Q: What does r²SCAN give for Cu9S8 (Fm-3m, #225)?
A: The CIELAB lightness is 60, the a* is 2, the b* value is 16 and the C* (CIELAB color) is 16.